Relaxed structures from a DFT study of Os on Ga's site in GaAs (F-43m)

They can include metastable forms and reference structures, such as a clean host or a free molecule. Learned potentials proposed many of the starting structures, and made any amorphous part.

A periodic cell (As128Ga127Os, charge -1), relaxed in HSE06:
256
Lattice="-11.3671 11.3671 11.3671 11.3671 -11.3671 11.3671 11.3671 11.3671 -11.3671" pbc="T T T"
Ga 11.388 8.596 -8.584
Ga 8.595 11.388 -8.584
As 7.107 7.107 -7.105
As 12.78 7.137 -7.134
As 9.95 9.95 -7.111
As 7.137 12.781 -7.134
Ga 5.685 5.686 -5.685
Ga 11.37 5.705 -5.703
Ga 8.533 8.533 -5.692
Ga 5.705 11.371 -5.703
As 7.102 4.262 -4.263
As 12.786 4.275 -4.273
As 4.262 7.103 -4.263
As 9.947 7.108 -4.266
As 7.107 9.947 -4.266
As 4.274 12.786 -4.273
Ga 5.676 2.845 -2.84
Ga 11.368 2.848 -2.847
Ga 17.06 2.836 -2.834
Ga 2.844 5.677 -2.84
Ga 8.526 5.685 -2.845
Ga 14.212 5.683 -2.841
Ga 5.685 8.527 -2.845
Ga 11.37 8.527 -2.845
Ga 2.848 11.369 -2.847
Ga 8.527 11.371 -2.845
Ga 5.682 14.213 -2.841
Ga 2.836 17.061 -2.834
As 7.099 1.421 -1.42
As 12.788 1.424 -1.423
As 18.483 1.417 -1.419
As 4.265 4.266 -1.418
As 9.947 4.264 -1.422
As 15.634 4.26 -1.421
As 1.42 7.1 -1.42
As 7.109 7.109 -1.423
As 12.79 7.104 -1.421
As 4.263 9.947 -1.422
As 9.947 9.948 -1.423
As 1.424 12.789 -1.423
As 7.104 12.79 -1.421
As 4.26 15.635 -1.421
As 1.416 18.484 -1.418
As 1.337 1.338 -1.241
Ga 5.669 0.007 0.007
Ga 2.832 2.832 -0.001
Ga 8.522 2.841 -0.004
Ga 14.214 2.84 0.001
Ga 0.007 5.669 0.007
Ga 5.685 5.686 -0.006
Ga 11.369 5.683 0
Ga 2.84 8.523 -0.004
Ga 8.528 8.528 -0.001
Ga 5.683 11.369 0
Ga 11.365 11.365 0.002
Ga 2.839 14.215 0.001
As 1.338 -1.239 1.339
As -1.241 1.338 1.339
As 7.099 -1.42 1.421
As 12.788 -1.423 1.424
As 18.483 -1.418 1.417
As 4.266 1.433 1.435
As 9.944 1.416 1.416
As 15.637 1.418 1.419
As 1.433 4.266 1.434
As 7.106 4.265 1.417
As 12.791 4.261 1.42
As -1.421 7.1 1.421
As 4.264 7.107 1.417
As 9.949 7.106 1.42
As 1.415 9.944 1.415
As 7.106 9.949 1.42
As -1.424 12.789 1.424
As 4.261 12.791 1.42
As 1.418 15.637 1.419
As -1.419 18.484 1.417
Ga 5.677 -2.84 2.845
Ga 11.369 -2.847 2.848
Ga 17.061 -2.834 2.836
Ga 2.833 -0.005 2.835
Ga 8.523 -0.004 2.841
Ga 14.214 0.001 2.84
Ga -0.003 2.833 2.834
Ga 5.688 2.841 2.842
Ga 11.368 2.832 2.832
Ga 17.065 2.839 2.839
Ga -2.841 5.677 2.845
Ga 2.841 5.689 2.842
Ga 8.525 5.682 2.835
Ga 14.213 5.683 2.843
Ga -0.005 8.523 2.841
Ga 5.681 8.526 2.835
Ga 11.369 8.525 2.845
Ga -2.848 11.369 2.849
Ga 2.831 11.369 2.832
Ga 8.524 11.369 2.845
Ga 0 14.215 2.84
Ga 5.682 14.214 2.842
Ga -2.835 17.061 2.836
Ga 2.838 17.066 2.839
As 9.944 4.247 4.247
As 4.246 9.944 4.247
As 7.103 -4.263 4.263
As 12.786 -4.273 4.275
As 4.267 -1.419 4.268
As 9.947 -1.422 4.264
As 15.634 -1.421 4.261
As 1.433 1.433 4.267
As 7.106 1.417 4.265
As 12.791 1.42 4.262
As -1.419 4.266 4.267
As 4.262 4.262 4.263
As 15.636 4.259 4.26
As -4.264 7.103 4.262
As 1.416 7.107 4.265
As 7.099 7.1 4.254
As 12.791 7.103 4.264
As -1.423 9.947 4.264
As 9.944 9.945 4.263
As -4.273 12.786 4.275
As 1.419 12.791 4.262
As 7.102 12.792 4.264
As -1.422 15.635 4.261
As 4.259 15.637 4.26
Ga 5.685 -5.686 5.686
Ga 11.37 -5.703 5.705
Ga 2.844 -2.84 5.678
Ga 8.526 -2.845 5.686
Ga 14.212 -2.842 5.683
Ga 0.007 0.007 5.67
Ga 5.686 -0.006 5.687
Ga 11.369 -0.001 5.684
Ga -2.841 2.845 5.677
Ga 2.841 2.841 5.689
Ga 8.525 2.835 5.682
Ga 14.213 2.842 5.683
Ga -5.686 5.686 5.686
Ga -0.006 5.686 5.686
Ga 5.679 5.68 5.68
Ga 11.365 5.662 5.662
Ga -2.846 8.527 5.686
Ga 2.835 8.526 5.682
Ga 8.517 8.518 5.676
Ga -5.703 11.371 5.705
Ga -0.001 11.369 5.684
Ga 5.66 11.365 5.661
Ga 11.361 11.362 5.694
Ga -2.842 14.213 5.683
Ga 2.842 14.214 5.683
As 7.107 -7.106 7.107
As 12.78 -7.134 7.137
As 4.262 -4.263 7.103
As 9.947 -4.266 7.108
As 1.42 -1.42 7.1
As 7.109 -1.424 7.11
As 12.79 -1.421 7.105
As -1.421 1.421 7.1
As 4.264 1.417 7.107
As 9.949 1.42 7.106
As -4.264 4.262 7.103
As 1.416 4.265 7.107
As 7.099 4.254 7.1
As 12.791 4.264 7.103
As -7.106 7.107 7.107
As -1.424 7.11 7.11
As 4.253 7.1 7.1
As 9.938 7.069 7.07
As -4.267 9.947 7.108
As 1.419 9.949 7.106
As 7.067 9.938 7.068
As 12.783 9.949 7.117
As -7.134 12.781 7.137
As -1.422 12.79 7.105
As 4.263 12.792 7.103
As 9.947 12.784 7.116
Ga 8.532 -5.692 8.533
Ga 5.685 -2.845 8.527
Ga 11.37 -2.846 8.528
Ga 2.84 -0.004 8.523
Ga 8.528 -0.002 8.529
Ga -0.005 2.841 8.523
Ga 5.681 2.835 8.526
Ga 11.369 2.845 8.525
Ga -2.846 5.686 8.527
Ga 2.835 5.682 8.526
Ga 8.517 5.676 8.518
Ga -5.693 8.533 8.533
Ga -0.002 8.528 8.529
Ga 5.675 8.518 8.518
Ga 11.362 8.485 8.485
Ga -2.846 11.371 8.528
Ga 2.844 11.369 8.525
Ga 8.482 11.363 8.482
Ga 11.386 -8.584 8.595
Ga -8.584 11.387 8.595
As 9.823 9.826 9.822
As 7.107 -4.266 9.947
As 4.263 -1.422 9.948
As 9.947 -1.423 9.948
As 1.415 1.416 9.945
As 7.106 1.42 9.95
As 4.247 4.248 9.945
As -1.423 4.264 9.948
As 9.944 4.263 9.945
As -4.267 7.108 9.947
As 1.419 7.106 9.95
As 7.07 7.07 9.939
As -1.424 9.948 9.948
As 4.263 9.945 9.945
As 9.949 -7.111 9.95
As -7.112 9.95 9.951
Os 11.206 11.208 11.207
Ga 8.595 -8.584 11.388
Ga 5.705 -5.703 11.371
Ga 2.848 -2.847 11.369
Ga 8.527 -2.846 11.371
Ga 5.683 -0.001 11.37
Ga 11.365 0.001 11.366
Ga -2.848 2.848 11.369
Ga 2.832 2.833 11.369
Ga 8.524 2.845 11.369
Ga -5.704 5.706 11.371
Ga -0.001 5.683 11.37
Ga 5.662 5.663 11.366
Ga 11.362 5.695 11.362
Ga -2.846 8.527 11.371
Ga 2.844 8.525 11.369
Ga 8.485 8.486 11.363
Ga -8.585 8.596 11.389
Ga 0.001 11.365 11.366
Ga 5.694 11.362 11.362
As 7.136 -7.134 12.781
As 4.274 -4.273 12.787
As 1.424 -1.423 12.789
As 7.104 -1.421 12.79
As -1.424 1.424 12.789
As 4.261 1.42 12.791
As -4.273 4.275 12.786
As 1.419 4.262 12.791
As 7.102 4.264 12.792
As -7.135 7.137 12.781
As -1.422 7.105 12.79
As 4.263 7.103 12.792
Ga 5.682 -2.842 14.213
Ga 2.839 0.001 14.215
Ga 0 2.84 14.215
Ga 5.682 2.843 14.214
Ga -2.842 5.683 14.213
Ga 2.842 5.683 14.214
As 4.26 -1.421 15.635
As 1.418 1.418 15.638
As -1.422 4.26 15.634
As 4.259 4.259 15.637
Ga 2.835 -2.834 17.061
Ga -2.835 2.836 17.061
Ga 2.838 2.839 17.066

A periodic cell (As128Ga127Os, charge -1, net moment 2 μB), relaxed in HSE06:
256
Lattice="-11.3671 11.3671 11.3671 11.3671 -11.3671 11.3671 11.3671 11.3671 -11.3671" pbc="T T T"
Ga 11.366 8.525 -8.523
Ga 8.521 11.369 -8.521
As 12.787 7.103 -7.102
As 9.945 9.946 -7.102
Ga 5.684 5.685 -5.679
Ga 11.367 5.683 -5.678
Ga 8.524 8.524 -5.679
Ga 8.521 14.205 -5.685
As 7.107 4.264 -4.256
As 12.787 4.262 -4.258
As 9.945 7.101 -4.256
As 7.099 9.948 -4.264
As 12.787 9.943 -4.259
As 9.945 12.786 -4.262
As 7.101 15.626 -4.265
Ga 5.671 14.204 -2.854
Ga 5.691 2.838 -2.833
Ga 11.37 2.839 -2.828
Ga 2.846 5.685 -2.84
Ga 8.535 5.673 -2.826
Ga 14.215 5.686 -2.841
Ga 5.686 8.522 -2.839
Ga 11.371 8.517 -2.833
Ga 8.524 11.362 -2.84
As 1.422 1.421 -1.42
As 7.113 1.417 -1.412
As 12.787 1.421 -1.408
As 18.471 1.422 -1.421
As 4.268 4.264 -1.418
As 9.953 4.255 -1.403
As 15.648 4.268 -1.438
As 7.108 7.101 -1.417
As 12.791 7.095 -1.411
As 4.261 9.948 -1.425
As 9.945 9.94 -1.418
As 7.099 12.787 -1.426
As 4.259 15.626 -1.423
As 1.419 18.472 -1.421
Ga 0 0.005 0.006
Ga 17.045 0.005 0.005
Ga 2.846 2.841 0.001
Ga 8.557 2.811 0.032
Ga 14.215 2.865 -0.006
Ga 0.002 5.686 -0.003
Ga 5.699 5.673 0.011
Ga 11.398 5.651 0.032
Ga 2.846 8.524 -0.001
Ga 8.535 8.509 0.011
Ga 0.003 11.369 -0.003
Ga 5.684 11.362 -0.001
Ga 11.367 11.362 0.001
Ga 2.839 14.205 -0.003
Ga 8.522 14.206 -0.002
Ga 5.68 17.045 -0.003
Ga 2.839 19.89 0
As 1.421 -1.42 1.423
As 18.468 -1.418 1.424
As -1.423 1.423 1.424
As 4.267 1.421 1.422
As 15.625 1.426 1.413
As 1.423 4.264 1.42
As 7.122 4.255 1.428
As -1.42 7.105 1.421
As 4.268 7.101 1.42
As 9.953 7.086 1.429
As 1.423 9.946 1.42
As 7.107 9.94 1.42
As 12.787 9.941 1.422
As -1.418 12.791 1.419
As 4.263 12.786 1.42
As 9.945 12.785 1.42
As 1.418 15.626 1.419
As 7.104 15.628 1.421
As -1.422 18.472 1.423
As 4.254 18.462 1.42
As 9.99 1.396 1.466
As 12.813 4.217 1.466
Ga 11.364 -2.83 2.84
Ga 17.038 -2.829 2.847
Ga 2.845 0.001 2.841
Ga 8.519 -0.007 2.819
Ga 14.167 0.042 2.841
Ga 0.001 2.842 2.842
Ga 5.696 2.839 2.845
Ga 17.038 2.844 2.84
Os 11.322 2.886 2.797
Ga 2.846 5.683 2.843
Ga 14.215 5.689 2.819
Ga 0.001 8.525 2.842
Ga 5.691 8.517 2.846
Ga 11.37 8.512 2.845
Ga -2.837 11.372 2.842
Ga 2.843 11.365 2.843
Ga 8.526 11.362 2.843
Ga -0.001 14.209 2.843
Ga 5.683 14.207 2.842
Ga 2.836 17.045 2.842
Ga -2.845 17.053 2.845
Ga 8.557 5.651 2.873
As 12.693 1.515 4.169
As 7.103 -4.263 4.262
As 12.786 -4.257 4.262
As 18.466 -4.257 4.264
As 4.264 -1.42 4.263
As 9.938 -1.416 4.258
As 15.609 -1.4 4.255
As 1.422 1.42 4.264
As 7.116 1.421 4.263
As 18.465 1.422 4.262
As 9.991 4.217 4.288
As -1.423 4.259 4.26
As 4.267 4.262 4.263
As 15.625 4.271 4.258
As -4.263 7.105 4.262
As 1.422 7.103 4.262
As 7.113 7.095 4.267
As 12.787 7.092 4.263
As -1.42 9.947 4.264
As 4.266 9.943 4.262
As 9.946 9.941 4.263
As -4.262 12.788 4.265
As 1.421 12.787 4.265
As 7.105 12.786 4.262
As -1.423 15.631 4.265
As 4.261 15.628 4.264
Ga 11.365 0.042 5.642
Ga 14.167 2.843 5.643
Ga 5.685 -5.683 5.682
Ga 11.37 -5.68 5.682
Ga 2.843 -2.839 5.682
Ga 8.529 -2.837 5.678
Ga 14.206 -2.831 5.682
Ga 0.001 -0.002 5.686
Ga 5.692 0.008 5.676
Ga 17.039 0.002 5.682
Ga 2.845 2.843 5.683
Ga 8.519 2.865 5.691
Ga 0 5.678 5.679
Ga 5.683 5.686 5.69
Ga 11.344 5.689 5.691
Ga 17.046 5.679 5.678
Ga -2.843 8.523 5.682
Ga 2.84 8.528 5.686
Ga 8.523 8.525 5.69
Ga 14.201 8.516 5.676
Ga -0.002 11.368 5.688
Ga 5.681 11.369 5.686
Ga 11.365 11.363 5.683
Ga -2.842 14.208 5.689
Ga 2.84 14.21 5.688
As 12.79 -7.103 7.105
As 4.264 -4.26 7.101
As 9.949 -4.26 7.102
As 15.628 -4.258 7.103
As 7.107 -1.418 7.102
As 12.779 -1.4 7.084
As 4.264 1.421 7.104
As 9.938 1.426 7.1
As 15.609 1.429 7.084
As 1.421 4.261 7.104
As 7.087 4.268 7.124
As 12.783 4.271 7.1
As -1.423 7.095 7.097
As 4.259 7.107 7.107
As 9.94 7.121 7.124
As 15.626 7.101 7.102
As -4.266 9.944 7.101
As 1.42 9.947 7.107
As 7.101 9.949 7.107
As 12.787 9.944 7.104
As -7.102 12.788 7.108
As -1.421 12.788 7.109
As 4.262 12.788 7.107
Ga 11.368 -8.525 8.525
Ga 8.53 -5.68 8.522
Ga 5.687 -2.837 8.521
Ga 11.372 -2.829 8.513
Ga 2.843 0.002 8.523
Ga 8.529 0.005 8.521
Ga 14.206 0.002 8.515
Ga -0.001 2.84 8.526
Ga 5.674 2.846 8.536
Ga 11.364 2.844 8.514
Ga -2.845 5.678 8.522
Ga 2.839 5.684 8.528
Ga 8.518 5.691 8.53
Ga 14.203 5.679 8.521
Ga -5.688 8.521 8.521
Ga -0.005 8.515 8.517
Ga 5.679 8.53 8.53
Ga 11.362 8.534 8.535
Ga -2.844 11.361 8.526
Ga 2.834 11.375 8.535
Ga 8.524 11.369 8.528
Ga 5.693 14.213 8.517
As 9.947 -7.104 9.946
As 7.111 -4.258 9.942
As 12.788 -4.257 9.941
As 4.264 -1.418 9.944
As 9.949 -1.418 9.944
As 1.42 1.419 9.947
As 7.103 1.422 9.947
As 12.786 1.422 9.941
As -1.422 4.261 9.946
As 9.944 4.264 9.944
As -4.268 7.097 9.942
As 1.419 7.104 9.946
As -7.108 9.944 9.944
As -1.427 9.927 9.93
As 4.259 9.949 9.949
As 4.254 4.264 9.956
As 7.099 7.109 9.954
As 9.944 9.954 9.956
Ga 8.523 -8.523 11.368
Ga 5.688 -5.676 11.36
Ga 2.848 -2.842 11.365
Ga 8.53 -2.838 11.364
Ga 5.685 0.002 11.367
Ga 2.836 2.842 11.373
Ga 8.525 2.844 11.365
Ga -0.003 5.686 11.368
Ga 5.679 5.687 11.373
Ga 11.364 5.683 11.365
Ga -2.85 8.521 11.36
Ga 2.836 8.53 11.372
Ga 8.522 8.529 11.373
Ga -5.684 11.361 11.365
Ga -0.023 11.36 11.361
As 7.101 -7.103 12.787
As 4.281 -4.246 12.783
As 7.113 -1.413 12.787
As 4.261 1.42 12.79
As 1.418 4.264 12.791
As 7.104 4.263 12.79
As -1.423 7.107 12.787
As 4.259 7.107 12.791
As -4.28 9.927 12.783
As 1.416 9.951 12.78
Ga 8.523 -5.684 14.207
Ga 5.693 -2.833 14.205
Ga 2.84 -0.004 14.208
Ga -0.001 2.84 14.209
Ga 5.683 2.842 14.211
Ga -2.842 5.686 14.207
Ga 2.839 5.687 14.213
Ga -5.693 8.515 14.205
As 4.261 -1.423 15.63
As 1.421 1.419 15.631
As -1.418 4.264 15.627
As 4.263 4.264 15.632
Ga 5.68 -0.002 17.049
Ga -2.837 2.842 17.046
Ga 2.843 2.841 17.053
As -1.42 1.42 18.471
As -4.254 4.264 18.464
Ga 2.84 -0.002 19.89

A periodic cell (As128Ga127Os, charge -1, net moment 2 μB), relaxed in HSE06:
256
Lattice="-11.3671 11.3671 11.3671 11.3671 -11.3671 11.3671 11.3671 11.3671 -11.3671" pbc="T T T"
As 9.946 12.785 -9.945
Ga 8.526 11.362 -8.522
As 12.784 7.098 -7.099
As 9.948 9.939 -7.101
As 7.107 12.785 -7.104
Ga 5.692 5.677 -5.674
Ga 11.368 5.678 -5.67
Ga 17.047 5.681 -5.68
Ga 8.531 8.516 -5.674
Ga 14.206 8.522 -5.68
Ga 5.688 11.36 -5.68
Ga 11.368 11.363 -5.681
As 18.468 4.262 -4.257
As 4.266 7.098 -4.258
As 15.628 7.103 -4.257
As 7.11 9.942 -4.258
As 12.786 9.943 -4.257
As 7.112 4.26 -4.246
As 12.784 4.26 -4.243
As 9.948 7.096 -4.246
Ga 5.676 14.203 -2.854
Ga 5.69 2.836 -2.828
Ga 11.367 2.842 -2.804
Ga 17.043 2.847 -2.828
Ga 2.842 5.68 -2.84
Ga 8.539 5.67 -2.81
Ga 14.21 5.685 -2.826
Ga 5.687 8.521 -2.838
Ga 11.372 8.518 -2.828
Ga 8.528 11.366 -2.84
As 1.419 1.42 -1.419
As 7.11 1.421 -1.402
As 12.781 1.427 -1.374
As 18.473 1.422 -1.418
As 4.26 4.261 -1.418
As 9.952 4.256 -1.374
As 15.623 4.262 -1.402
As 7.105 7.104 -1.413
As 12.787 7.098 -1.402
As 4.261 9.948 -1.426
As 9.947 9.948 -1.418
As 7.1 12.789 -1.426
As 4.254 15.627 -1.436
Ga 17.053 0.002 0.006
Ga 2.841 2.84 0.003
Ga 0.001 5.687 -0.001
Ga 5.68 5.681 0.006
Ga 2.839 8.529 -0.003
Ga 8.527 8.528 0.006
Ga 5.68 11.369 -0.003
Ga 2.836 14.207 -0.013
Ga 8.521 14.207 -0.001
Ga 5.673 17.044 -0.009
Ga 2.834 19.883 -0.009
Ga 11.342 0.017 0.06
Ga 8.543 2.817 0.06
Ga 14.191 2.866 0.06
Ga 11.391 5.665 0.06
As 12.796 -1.429 1.427
As 4.259 1.418 1.422
As 15.637 1.412 1.427
As 1.42 4.265 1.422
As 7.096 4.271 1.427
As -1.42 7.111 1.418
As 4.257 7.111 1.421
As 9.937 7.112 1.427
As 1.417 9.953 1.417
As 7.098 9.952 1.421
As -1.417 12.793 1.415
As 4.256 12.791 1.417
As 9.943 12.788 1.422
As 1.415 15.625 1.415
As 7.097 15.628 1.418
As -1.418 18.465 1.417
As 4.247 18.456 1.417
As 1.418 21.306 1.418
As 9.949 1.423 1.531
As 12.785 4.259 1.531
Ga 11.367 -2.841 2.842
Ga 2.84 -0.005 2.84
Ga 8.492 -0.032 2.833
Ga -0.001 2.842 2.842
Ga 5.683 2.842 2.842
Os 11.366 2.842 2.842
Ga 17.05 2.842 2.842
Ga -2.841 5.689 2.84
Ga 2.84 5.689 2.845
Ga 14.241 5.716 2.833
Ga -0.001 8.532 2.842
Ga 5.664 8.544 2.845
Ga 11.367 8.525 2.842
Ga -2.832 11.377 2.842
Ga 2.831 11.377 2.842
Ga 8.52 11.368 2.845
Ga -0.001 14.209 2.842
Ga 5.676 14.209 2.842
Ga -2.832 17.041 2.842
Ga 2.831 17.041 2.842
Ga -0.001 19.885 2.842
Ga 14.241 -0.032 2.851
Ga 8.492 5.716 2.851
As 12.784 1.424 4.153
As 9.948 4.26 4.155
As 15.659 -1.45 4.27
As 4.257 -1.427 4.264
As 9.937 -1.429 4.258
As 1.42 1.418 4.262
As 7.096 1.413 4.258
As -1.421 4.265 4.262
As 4.259 4.266 4.263
As 15.637 4.271 4.257
As -4.258 7.111 4.264
As 1.418 7.111 4.266
As 7.074 7.134 4.27
As 12.796 7.113 4.258
As 9.943 9.949 4.263
As -1.418 9.953 4.268
As 4.247 9.961 4.268
As -4.257 12.791 4.268
As 1.415 12.793 4.27
As 7.097 12.79 4.266
As -1.417 15.625 4.27
As 4.256 15.627 4.268
As -4.248 18.456 4.268
Ga 11.391 0.018 5.624
Ga 14.19 2.817 5.624
Ga 8.542 2.866 5.625
Ga 11.342 5.666 5.625
Ga 8.527 -2.844 5.679
Ga 14.215 -2.847 5.687
Ga 5.68 0.002 5.679
Ga -2.842 2.84 5.681
Ga 2.841 2.843 5.681
Ga -0.002 5.687 5.686
Ga 5.678 5.69 5.687
Ga -2.84 8.529 5.687
Ga 2.834 8.535 5.693
Ga 8.518 8.531 5.687
Ga -5.681 11.369 5.687
Ga -0.003 11.373 5.697
Ga 5.673 11.374 5.693
Ga -2.837 14.207 5.697
Ga 2.836 14.211 5.697
Ga 8.521 14.21 5.686
As 12.788 -7.106 7.104
As 9.947 -4.265 7.102
As 7.105 -1.42 7.097
As 12.787 -1.414 7.086
As -1.42 1.42 7.104
As 4.26 1.422 7.103
As 9.952 1.427 7.059
As 15.623 1.422 7.086
As -4.261 4.261 7.102
As 1.419 4.263 7.104
As 7.11 4.262 7.087
As 12.781 4.256 7.059
As -1.42 7.108 7.11
As 4.256 7.109 7.109
As 9.946 7.098 7.087
As 15.628 7.104 7.097
As -4.262 9.948 7.11
As 1.418 9.955 7.121
As 7.099 9.952 7.109
As -7.102 12.789 7.11
As -1.418 12.791 7.124
As 4.254 12.79 7.121
Ga 11.367 -8.525 8.526
Ga 8.528 -5.682 8.524
Ga 5.687 -2.838 8.522
Ga 11.372 -2.835 8.513
Ga 2.842 0.003 8.524
Ga 8.539 0.014 8.494
Ga 14.21 -0.001 8.511
Ga -0.001 2.842 8.526
Ga 5.69 2.847 8.513
Ga 11.366 2.842 8.489
Ga -2.844 5.68 8.524
Ga 2.838 5.685 8.527
Ga 8.523 5.685 8.511
Ga 14.194 5.67 8.494
Ga -5.688 8.521 8.522
Ga -0.006 8.532 8.539
Ga 5.679 8.529 8.529
Ga 11.361 8.518 8.513
Ga -2.844 11.366 8.541
Ga 8.524 11.37 8.527
Ga 2.827 11.381 8.557
As 9.947 -7.104 9.948
As 7.11 -4.258 9.943
As 12.786 -4.259 9.941
As 4.266 -1.415 9.943
As 9.948 -1.412 9.931
As 1.421 1.422 9.948
As 7.112 1.423 9.931
As 12.784 1.424 9.928
As -1.422 4.261 9.948
As 4.265 4.262 9.942
As 9.949 4.26 9.928
As -4.268 7.098 9.943
As 1.419 7.102 9.949
As 7.105 7.103 9.941
As 12.785 7.096 9.931
As -7.111 9.942 9.943
As 9.947 9.943 9.942
As 4.261 9.947 9.954
As -1.421 9.952 9.965
Ga 8.525 -8.524 11.37
Ga 5.688 -5.677 11.365
Ga 2.848 -2.837 11.365
Ga 8.531 -2.832 11.358
Ga 0.001 0.001 11.37
Ga 5.692 0.007 11.358
Ga 11.368 0.006 11.354
Ga 2.845 2.843 11.366
Ga 8.53 2.844 11.354
Ga -0.002 5.683 11.37
Ga 5.686 5.681 11.364
Ga 11.365 5.678 11.354
Ga -2.849 8.52 11.365
Ga 2.839 8.523 11.373
Ga 8.527 8.522 11.364
Ga -5.689 11.36 11.365
Ga 11.365 11.363 11.366
As 7.107 -7.102 12.789
As 4.292 -4.233 12.782
As 1.423 -1.418 12.789
As 7.119 -1.406 12.784
As 4.269 1.423 12.786
As 1.423 4.262 12.789
As 7.11 4.26 12.784
As -1.424 7.102 12.789
As 4.268 7.099 12.788
As -4.293 9.917 12.782
As 7.109 9.94 12.788
Ga 5.702 -2.823 14.207
Ga 2.846 0.001 14.207
Ga -0.001 2.842 14.209
Ga 5.69 2.842 14.209
Ga -2.847 5.682 14.207
Ga 2.846 5.682 14.212
Ga -5.703 8.507 14.207
Ga 5.702 8.507 14.212
As 4.268 -1.415 15.631
As 1.423 1.421 15.629
As -1.424 4.262 15.629
As 4.269 4.261 15.633
As -4.27 7.099 15.631
As 1.423 7.102 15.63
Ga 5.686 -5.686 17.046
Ga 2.839 -2.839 17.046
Ga -0.002 0.001 17.049
Ga 0.001 5.683 17.049
Ga 2.845 2.84 17.053
As 1.419 -1.419 18.47
As -1.422 1.422 18.471
Ga 2.838 -0.001 19.892
